Ni2AuIn (space group P4/mmm) by SCAN → density of states within about 0.2 eV of the Fermi level 0.346 states/eV per atom
alpha-Bi, uniaxial strain ∥ [11̄00]: -1.5% by DFT (PBEsol) → density of states within about 0.2 eV of the Fermi level 0.109 states/eV per atom, energy relative to the unstrained cell 1.281 meV/atom, uniaxial stress, positive in tension -0.748 GPa
Mo₂GaC (space group P6̄m2) by DFT-LDA → density of states within about 0.2 eV of the Fermi level 0.572 states/eV per atom, mean Fermi velocity 3.722 10⁵ m/s
Zr2SSe2Te (space group Cm), -1% uniaxial strain along [010] by HSE06+D3(BJ) → density of states within about 0.2 eV of the Fermi level 0.053 states/eV per atom, energy relative to the unstrained cell 0.865 meV/atom, uniaxial stress, positive in tension -1.071 GPa